DFT results

When copper replacing titanium in tetragonal strontium titanium trioxide (I4/mcm) (charge -1, spin 1, about C1 symmetry, nucleus: Sr with 12 O at 2.67 to 2.87 Å, 3.34 Å from the atom with the most spin, mean of 6 alike) is calculated with DFT-HSE06 (remark: some of the distortion may be the host's own), the quadrupole coupling eQVzz/h of ⁸⁷Sr is -4.68 MHz, the field-gradient asymmetry η is 0.85, the net spin on the atom (in its Voronoi cell) is -0.002 electrons, the net s spin on the atom (in its PAW sphere) is -0.001 electrons and the net d spin on the atom (in its PAW sphere) is -0.001 electrons.